First-principles data

[r2SCAN+D3(BJ)] In3Al3PAs5 (R3, No. 146), point defect V(In)^0, supercell of 24 atoms: maximum atom-resolved spin moment = 0.412 μB
[r2SCAN+rVV10] Nb2Cr3Al (R-3m, No. 166), point defect Al(Cr)^0, supercell of 24 atoms: density of electronic states g(E) within roughly 0.4 eV on either side of the Fermi level = 0.673 states/eV per atom
[WC] UNi4Zn (F-43m, No. 216): density of electronic states g(E) within roughly 0.4 eV on either side of the Fermi level = 1.415 states/eV per atom
[SevenNet-0 (machine-learned potential)] strontium peroxide (SrO2) (C2/c, No. 15), (010) facet, film thickness 5.7 Å: specific surface energy = 0.9 J/m²
[r²SCAN] KSnH (P21/m, No. 11): cell volume per atom = 28 Å^3/atom
[HSE06] ZrCoBC(100) (P4/nmm, No. 129), film thickness 8.4 Å: computed VBM–CBM gap = 0.0 eV
[N12] CuAlSTe(010) (Cc, No. 9), film thickness 11.9 Å: ionization energy = 5.0 eV
[PET-OMat-S (machine-learned potential)] Sr8Ag(001) (I4/mmm, No. 139), film thickness 4.4 Å: specific surface energy = 0.3 J/m²
[LDA] Fe2TlS2 (I4/mmm, No. 139), point defect Ni(Fe), site fraction 1/10 (remark: doubtful: it includes the strain energy of another functional's geometry): substitutional energy = 0.8 eV
[PBEsol] Cr4ZnC2P (P-6m2, No. 187): ΔHf = -0.2 eV per atom
[PBEsol] CrZn4, (110) film, about 13 Å thick ({210} on the underlying cubic axes), with Cu for the outermost Zn: vacuum work function = 4.6 eV
[N12] CsPdBr3(110) (C2/c, No. 15), film thickness 19.0 Å: conduction band minimum below the vacuum level = 3.9 eV